| compound | symmetry | case | functional | remark | result | lab value |
|---|---|---|---|---|---|---|
| Au5Cu6Zn | Immm | (001) surface, 5.9 Å film | vdW-DF2 | doubtful | density of states N(E) averaged over approximately E_F ± 0.2 eV 0.405 states/eV per atom | - |
| Ti7V3Si6 | P-62m | Mo substituting for V, 1 in 6 | LDA | - | density of states N(E) averaged over approximately E_F ± 0.4 eV 0.879 states/eV per atom; spin polarization P close to the Fermi level 4.46 %; largest local spin magnetic moment μ_spin 0.613 Bohr magnetons | - |
| Hf₄SSeTe₆ | Pm | - | SevenNet-0+D3(BJ) (machine-learned potential) | - | Hill shear modulus 14.83 GPa; VRH-averaged elastic modulus E 39.73 GPa; Hill-averaged Poisson ratio 0.340 | - |
| rutile SnO₂ | - | Co substituting for Sn, 1 in 8 | PBEsol+SOC | - | net μ_spin per cell 1.001 Bohr magnetons; largest local spin magnetic moment μ_spin 0.727 Bohr magnetons; largest magnitude of the atomic orbital moment μ_L 0.067 Bohr magnetons | - |
| cubic CdTe | - | - | GLLB-SC | - | average electron effective mass 0.08 mₑ | electron mass 0.11 m_e (zincblende, 300 K) |
| Mg-Ag compound Mg₄Ag₃ | R3̄ | - | OFR2 | doubtful | density of states N(E) averaged over approximately E_F ± 0.4 eV 0.320 states/eV per atom | - |
| Sc-Ag-Sn compound Sc₆Ag₅Sn | - | (001)-oriented slab, about 7 Å thick ({110} on the underlying cubic axes), with Cu for the outermost Ag | WC | doubtful | E_vac − E_F 2.75 eV | - |
| chalcopyrite ZnSnP₂ | - | - | MS2 | - | calculated width of the largest electronic gap close to E_F 1.287 eV; calculated energy gap between occupied and unoccupied states 1.287 eV | band gap 1.45 eV (chalcopyrite, 300 K, direct, undoped) |
| Ga₄NPAs₂ | Pmm2 | C substituting for N, 1 in 4 | HSE06 | - | ΔE_sub 1.91 eV | - |
| ScSnTe | P4/nmm | - | PET-MAD-S 1.6 (machine-learned potential) | - | second-order elastic constant C44 31.34 GPa; Hill-averaged Poisson ratio 0.244; longitudinal sound velocity v_l (polycrystalline) 4.218 km/s; speed of sound (shear waves, polycrystal) 2.453 km/s; elastic Debye temperature θ_D 276.5 K | - |
| AgIn₂Te₃I | Cm | (010) slab, 11.1 Å film | PBEsol | - | VBM depth below vacuum 5.07 eV | - |
| Ta-Nb-Fe compound Ta₃Nb₄Fe | P4/mmm | vanadium substituting for Nb (14-fold site), 1 in 16 | r²SCAN | doubtful: it includes the strain energy of another functional's geometry | ΔE_sub 0.14 eV | - |
| RaCuB₂O₅ | C2 | Al substituting for Cu, 20% Al | DD-r2SCANH | - | net μ_spin per cell 3 Bohr magnetons; largest local spin magnetic moment μ_spin 0.797 Bohr magnetons | - |
| Hf-Ti-Ni compound Hf₂TiNi₂ | Immm | (001) slab, 12.6 Å film | PET-OMat-S (machine-learned potential) | - | surface energy σ 1.66 J m⁻² | - |
| La3Au3As2PH3 | R3 | - | vdW-DF2 | - | elastic Debye temperature θ_D 232.6 K | - |
| lithium lanthanum niobium oxide Li₃LaNb₄O₁₂ | Im3̄ | Bi substituting for Nb, 1 in 8 | r2SCAN+SOC | - | density of states N(E) averaged over approximately E_F ± 0.4 eV 0.114 states/eV per atom | - |